DFT (PBEsol) predicts that ZrSi2 (space group Cmcm) (C49 structure, axes c < a < b, in tension along [100], other stresses relaxed) (remark: the same calculation in r2SCAN missed its lab check; in r2SCAN an instability sets in before the peak) has an ideal tensile strength (first peak of the true stress) of 23.1 GPa. HSE06 on r2SCAN geometries predicts that GaSb (space group F-43m) (in tension along [100], other stresses relaxed) (remark: the same calculation in r2SCAN missed its lab check; a rough estimate, from a coarse k-mesh) has an ideal tensile strength (estimated at r2SCAN's peak strain) of 14.6 GPa. DFT (PBEsol) predicts that ZrB2 (space group P6/mmm) (structure type AlB2, tensile axis ∥ [2-1-10], other σij = 0) (remark: the same calculation in r2SCAN missed its lab check; in r2SCAN an instability sets in before the peak) has an ideal tensile strength (first peak of the true stress) of 63.0 GPa. HSE06 on r2SCAN geometries gives a periodically ordered alloy containing 1 As_P per 8 P lattice sites in InP (space group F-43m) (neutral In8P7As supercell, space group F-43m, uniaxial tension along [111], all other stress components relaxed) (remark: not checked against measurements; earlier instabilities weren't tested) an ideal tensile strength (estimated at r2SCAN's peak strain) of 12.2 GPa.